DFT results

Crystal & Space group & System & Functional & Remark & Result \\
\hline
Ti$_{3}$Ni$_{3}$Ga$_{2}$B & Amm2 & (001) biaxial strain, ε = +2% & DFT-PBEsol & - & longest Ga–neighbour distance in the first coordination sphere 3.043 Å; out-of-plane strain normal to (001) -1.739 % \\
In3GaTeSe3 & Cm & +2% uniaxial strain along [001] & PBE+D3(BJ) & - & longest Ga–neighbour distance in the first coordination sphere 2.680 Å; mean transverse strain ε$_{trans}$ -0.579 % \\
In$_{2}$GaAl$_{3}$N$_{6}$ & Cm & (001) biaxial strain, ε = -3.6% & DFT-PBE & - & longest Ga–neighbour distance in the first coordination sphere 2.018 Å; out-of-plane strain normal to (001) 2.742 % \\
Mn3GaN & P4/mmm & +3% biaxial strain in the (001) plane, other dimensions held & DFT-PBEsol & not the ground state & longest Ga–neighbour distance in the first coordination sphere 2.728 Å \\
Al2Ga2P3As & Pm & at 0.5 GPa & DFT-PBEsol & - & longest Ga–neighbour distance in the first coordination sphere 2.440 Å; volume change -0.596 % \\
InGaSeTe & Fmmm & uniaxial [100] strain of +3.6% & DFT-PBE & - & longest Ga–neighbour distance in the first coordination sphere 2.698 Å; mean transverse strain ε$_{trans}$ -0.823 % \\
beta-gallia & - & (100) biaxial strain, ε = -1% & DFT-PBEsol & - & longest Ga–neighbour distance in the first coordination sphere 2.064 Å; out-of-plane strain normal to (100) 1.281 % \\
InGa$_{3}$N$_{2}$As$_{2}$ & Pm & (001) biaxial strain, ε = +1.5% & DFT-PBEsol & - & longest Ga–neighbour distance in the first coordination sphere 2.072 Å; out-of-plane strain normal to (001) -1.224 % \\
GaAlO$_{3}$ & Cm & 5 GPa & DFT-PBE & - & longest Ga–neighbour distance in the first coordination sphere 2.052 Å; volume change -2.790 % \\
Ga$_{5}$AlN$_{4}$P$_{2}$ & Cm & (001) biaxial strain, ε = +1% & DFT-PBE & - & longest Ga–neighbour distance in the first coordination sphere 2.323 Å; out-of-plane strain normal to (001) -0.712 % \\
In2GaP3 & Cm & -1% biaxial strain in the (001) plane & DFT (LDA) & - & longest Ga–neighbour distance in the first coordination sphere 2.371 Å; out-of-plane strain normal to (001) 0.578 % \\
InGa3O6 & Cm & +1% biaxial strain in the (001) plane & DFT-PBE & - & longest Ga–neighbour distance in the first coordination sphere 2.159 Å; out-of-plane strain normal to (001) -0.598 % \\
Ga2Al2As3Bi & Pm & +3% biaxial strain in the (001) plane & DFT-PBE & - & longest Ga–neighbour distance in the first coordination sphere 2.737 Å; out-of-plane strain normal to (001) -1.381 % \\
Ga5AlP3As3 & Pmm2 & +1% uniaxial strain along [001] & DFT-PBEsol & - & longest Ga–neighbour distance in the first coordination sphere 2.439 Å; mean transverse strain ε$_{trans}$ -0.305 % \\
Cd$_{4}$CuGaO$_{6}$ & P2/m & 6 GPa & DFT-PBEsol & - & longest Ga–neighbour distance in the first coordination sphere 2.022 Å; volume change -4.971 % \\
InGa2Al2As5 & Cm & +1% biaxial strain in the (001) plane & DFT-r2SCAN & - & longest Ga–neighbour distance in the first coordination sphere 2.487 Å; out-of-plane strain normal to (001) -0.755 % \\
InGaN$_{2}$ & Pmn2$_{1}$ & uniaxial [010] strain of -2% & DFT-PBE & - & longest Ga–neighbour distance in the first coordination sphere 2.027 Å; mean transverse strain ε$_{trans}$ 0.606 % \\
GaAlNP & Cm & -2% biaxial strain in the (010) plane & DFT-PBEsol & - & longest Ga–neighbour distance in the first coordination sphere 2.247 Å; out-of-plane strain normal to (010) 1.383 % \\
InGa$_{2}$P$_{3}$ & Imm2 & (001) biaxial strain, ε = -2% & DFT-PBEsol & - & longest Ga–neighbour distance in the first coordination sphere 2.356 Å; out-of-plane strain normal to (001) 1.895 % \\
Ga$_{3}$As$_{2}$Sb & Imm2 & - & DFT-PBEsol & - & longest Ga–neighbour distance in the first coordination sphere 2.638 Å \\
Y4Sc2InGaN8 & Cm & -2.4% biaxial strain in the (001) plane & DFT-PBEsol & - & longest Ga–neighbour distance in the first coordination sphere 2.226 Å; out-of-plane strain normal to (001) 1.464 % \\
InGaAsSb & Pmm2 & (001) biaxial strain, ε = -1.2% & DFT-PBE & - & longest Ga–neighbour distance in the first coordination sphere 2.668 Å; out-of-plane strain normal to (001) 1.112 % \\
In$_{3}$Ga$_{3}$PAs$_{5}$ & Pmm2 & - & DFT-r2SCAN & - & longest Ga–neighbour distance in the first coordination sphere 2.492 Å \\
In$_{3}$GaAl$_{2}$Sb$_{6}$ & Cm & (100) biaxial strain, ε = +1.6% & DFT-PBEsol & - & longest Ga–neighbour distance in the first coordination sphere 2.739 Å; out-of-plane strain normal to (100) -0.990 % \\